First-principles data

We ran AM05 on β-Ti3Au and found that its formation energy from the elements is -0.4 eV per atom.